{"formula": "Ca5RhPd4 intermetallic", "sg": "P4/mmm", "case": "(110) facet, t_film = 5.0 Å", "xc": "HSE06 hybrid DFT", "remark": "doubtful", "vacuum work function [eV]": 2.73}